tetragonal Mg₂InPO₂ in I4/mmm by PBEsol -> average DOS within approximately ±0.2 eV of the Fermi level 0.121 states/eV per atom
trigonal InGa₂BN₄ in P3m1 by LAK -> harmonic average of the effective mass of holes over crystal directions 0.552 m0
monoclinic Ag₂BaSnS₄ in C2/m, on the lattice of Ag2PbSnS4 by PBEsol (remark: doubtful) -> average DOS within approximately ±0.2 eV of the Fermi level 0.321 states/eV per atom
trigonal InGaN₂ in P3m1, +1.2% uniaxial strain along [0001] by PBEsol -> a-axis length 3.344 Å, unit-cell edge length c 5.567 Å, density 6.548 g cm⁻³, average nearest-neighbor distance 1.998 Å, minimum distance from N to its nearest neighbors 1.931 Å, longest N bond length in the first coordination shell 2.183 Å
rhombohedral Sn₃GeTe₃Se in R3m, -2% biaxial strain in the (0001) plane by PBEsol -> ε_⊥ (normal to the (0001) plane) 2.691 %
tetragonal Cd₂SSe in P-4m2, -1.5% biaxial strain in the (110) plane by HSE06@PBE -> calculated minimum direct band gap 1.500 eV
tetragonal Sr₂ZrNbO₆ in P4/m by MACE-MPA-0 (machine-learned potential) (remark: without LO-TO splitting) -> maximum zone-center phonon frequency (no LO-TO splitting) 621 cm⁻¹
Li2TaNbO6 in R-3 by optB88-vdW -> conduction-band effective mass 0.60 m0
ZrHf3Si4 in Cmc21 by MACE-MPA-0 (machine-learned potential) -> modulus of rigidity (Hill average) 104.1 GPa, VRH Young's modulus 255.9 GPa, ν (Hill average) 0.229, longitudinal wave velocity of the polycrystalline aggregate 5.755 km s⁻¹, transverse elastic wave velocity in the polycrystal 3.412 km s⁻¹, θ_D from the mean sound velocity 436.2 K
Ga4NP3 in R3m by PET-MAD-S 1.6 (machine-learned potential) -> C44 51.40 GPa
trigonal Hf₅ZrC₂N₄ in P-3m1 by LDA (VWN) -> average DOS within approximately ±0.4 eV of the Fermi level 0.265 states/eV per atom
orthorhombic YGa₂N₃ in Cmcm by PBEsol -> calculated minimum direct band gap 0.602 eV